| formula | space group | system | functional | remark | result |
|---|---|---|---|---|---|
| monoclinic Pb3Sn3SeTe5 | P2/m | - | HISS | - | calculated band gap 0.22 eV |
| tetragonal TiAl3 | I4/mmm | Sc-for-Al substitution (site 2 of 5), Sc doping level: 4.17% | HSE06 hybrid DFT | - | density of states within about 0.4 eV of the Fermi level 0.354 states/eV per atom |
| rhombohedral Y2Sc2GaN5 | R-3m | neutral vacancy on the Y sublattice, simulation box of 30 atoms | r²SCAN+rVV10 | doubtful: the moment doesn't fit the electron count, so bands are partly filled on this k-mesh | calculated widest gap near the Fermi level 1.304 eV; calculated gap between filled and empty levels 0.000 eV |
| tetragonal HfZrNb2Sn2 | I4mm | (1 0 0) face, 8.0 Å slab | HSE06 hybrid DFT | doubtful: it includes the strain energy of another functional's geometry | surface energy 2.15 J/m2 |
| orthorhombic MnFe3PdNi5 | Pmm2 | - | SevenNet-l3i5 (machine-learned potential) | doubtful: the cell and its end members may not have kept one structure | energy of mixing from Fe4PdNi5 and Mn4PdNi5 in the Pmmm structure 7.950 meV/atom |
| hexagonal W2Fe3Si | P63/mmc | - | MACE-MPA-0 (machine-learned potential) | without LO-TO splitting | highest zone-center phonon frequency 458 cm-1 |
| monoclinic BaV3O8 | P21/m | K-for-Ba substitution, sublattice concentration 1/4 | PBE0 | doubtful | calculated widest gap near the Fermi level 1.571 eV |
| LaY5Sb4As2 | P1 | - | PET-OMAD-S (machine-learned potential) | - | bulk modulus 64 GPa |
| Sr2OsH6 | Fm-3m | (110) surface, 8.0 Å film | HSE06 hybrid DFT | - | surface energy 0.77 J/m2 |
| Ir2Sn3 | C2/c | (010) surface, 12.0 Å film | HSEsol | doubtful: it includes the strain energy of another functional's geometry | surface energy 1.24 J/m2 |
| Ga3SeS2 | - | two-dimensional structure | HSE12s | doubtful | electron affinity 3.29 eV |
| trigonal CaScCu2Ga2 | P-3m1 | - | HISS | - | density of states within about 0.4 eV of the Fermi level 0.336 states/eV per atom |
| tetragonal ZnSb2 | P43212 | (0 0 1) face, 10.5 Å slab | HSE06 hybrid DFT | - | mean distance to the nearest neighbour 2.639 Å; distance between the film's outermost nuclei 8.933 Å; shortest distance between two atoms 2.623 Å |
| monoclinic In4Ga4P7As | Cm | Pb-for-In substitution (site 1 of 4), sublattice concentration 1/12 | DFT (PBEsol) | - | calculated widest gap near the Fermi level 0.476 eV; calculated gap between filled and empty levels 0.000 eV |
| tetragonal Zr5MoRh4 | P4/mmm | (1 1 0) face, 7.0 Å slab | vdW-DF2 | - | density of states within about 0.2 eV of the Fermi level 0.910 states/eV per atom |
| orthorhombic BaIrAl2In2 | Pmc21 | - | r2SCAN meta-GGA | - | formation energy -0.47 eV/atom |